HfAlN₂ (space group P3̄m1, no. 164) by DFT-PBE -> D(E) averaged from about 0.4 eV below to about 0.4 eV above EF 0.229 states/eV per atom